First-principles data

Formula	Symmetry	Case	Theory	Remark	Result	observed
ordered Al4P2.5As0.5Bi	Pm, no. 6	-	MACE-MPA-0 (machine-learned potential)	-	V/N 23.4 Å3/atom	-
RhRu4Ti5(110) surface	P4/mmm, no. 123	t_film = 6.5 Å	HSE12	-	near-Fermi-level density of states (DOS, window half-width ≈ 0.2 eV) 0.456 states/eV per atom	-
Co6FeNi2	-	(001)-oriented film, ~10 Å thick, indexed on the ordered crystal's axes, outermost Co replaced by Pt	GGA-PBEsol	-	average nearest-neighbor distance ⟨d_NN⟩ 2.424 Å; distance between the outermost atomic planes 9.170 Å; minimum distance d_min from a substitution site to any atom in the rest of the slab 2.387 Å	-
ordered Mg0.8Zn0.2Y(101) surface	P4/mmm, no. 123	t_film = 10.8 Å	vdW-DF3-opt1	doubtful: it includes the strain energy of another functional's geometry	surface energy σ 1.15 J/m²	-
Ni7Cu3	C2/m	-	HSEsol	-	magnetic moment 0.57 μB per atom	Cu0.3Ni0.7 (alloy): saturation moment per atom = 0.17 μB (150 K, 23.4 nm thick film, at 4.5 kOe, polarized neutron reflectometry)
Ba2Cu4Zn5	C2/m	-	GAM	doubtful: it includes the strain energy of another functional's geometry	enthalpy of formation 0.19 eV atom⁻¹	-
K2AcBiTe4	P2/m	-	r²SCAN	-	bulk modulus B 26 GPa	-
C6HfTa5	P-3m1, no. 164	-	GGA-PBEsol	-	near-Fermi-level density of states (DOS, window half-width ≈ 0.4 eV) 0.297 states/eV per atom	-
CaPt2ScTi	I-4m2, no. 119	Nb replacing Sc, site fraction 1/5	HSE	-	substitution energy 1.23 eV	-
Ag3Hf2Pd	P4mm, no. 99	neutral Hf-site vacancy (next to 9 Ag and 1 Pd), 24 atoms per supercell	HSE	-	near-Fermi-level density of states (DOS, window half-width ≈ 0.4 eV) 0.335 states/eV per atom	-
AgSnTe3Y(100) surface	P21/m, no. 11	t_film = 8.5 Å	PET-OMAD-S (machine-learned potential)	-	surface energy σ 0.40 J/m²	-
AuAg5Te8	I-4	neutral Au-on-Ag antisite (next to 4 Te), 28-atom cell, from the pure elements	SCAN+rVV10	doubtful: it includes the strain energy of another functional's geometry	defect formation energy 0.12 eV	-
CrPt14Rh	P4/mmm, no. 123	neutral Pt-site vacancy (site 3 of 5), 32 atoms per supercell	BEEF-vdW	doubtful	M_tot per cell 3.3 μ_B	-
N4Sc2Zr3	P-3m1, no. 164	-	HSE	doubtful: the average over energy may be far from the value at the Fermi level itself, and can even change the other way	near-Fermi-level density of states (DOS, window half-width ≈ 0.2 eV) 0.283 states/eV per atom	-
BaRh2In5	Immm	(010) surface, 19.5 Å film	r2SCAN+SOC	doubtful: it includes the strain energy of another functional's geometry	surface energy σ 0.88 J/m²	-
AsBa3La3P2Se3	Cm, no. 8	-	HSE	-	ρ 5.169 g/cm^3; average nearest-neighbor distance ⟨d_NN⟩ 3.091 Å; unit-cell edge length a 7.718 Å; length of lattice vector b 13.37 Å; cell parameter along the c axis 7.917 Å; cell angle beta (conventional cell) 109.0 °	-